First-principles data

Mg4NbSbAs6 [Cm, #8] by LAK (remark: doubtful: it includes the strain energy of another functional's geometry) -> formation energy -0.35 eV per atom
Y5LuRu4Ni2 [I4/mmm, #139] by HSE06 -> formation energy -0.48 eV per atom
ordered MgSe0.125Te0.875 [Pmm2, #25] by BLYP -> formation energy -1.12 eV per atom
Mg2MnI3Br3 [P1, #1] by r²SCAN+rVV10 -> formation energy -1.55 eV per atom